Computed values

Q: What does r2SCAN+rVV10 give for a Si atom (bonded to H and 3 Cl, and to O of the surface) of intact adsorbed SiHCl3 on (001)-oriented anatase TiO2 after surface hydroxylation (4.7 × 10¹⁴ terminal OH groups/cm²) (coverage 0.78 per nm²) (remark: the real surface's full reconstruction is left out)?
A: The bond length Si-H is 1.46 Å, the shortest bond length Si-Cl is 2.05 Å, the longest bond length Si-Cl is 2.29 Å, the bond length Si-O (to the surface) is 1.65 Å and the height above the adsorbate-free surface's top heavy atom is 0.9 Å.